Calculated properties

* A-lanthanum oxide, La-site C, charge +3, spin 1, about C1 symmetry, nucleus: La with 7 O at 2.35 to 2.77 Å, 2.77 Å from the atom with the most spin: DD-PBE0 on HSE06 geometries (remark: a lower, rearranged state exists; not fully relaxed; the isotropic part lacks core polarization) isotropic ¹³⁹La hyperfine coupling a -9.99 MHz, axial ¹³⁹La hyperfine coupling b (A∥ = a + 2b) 0.79 MHz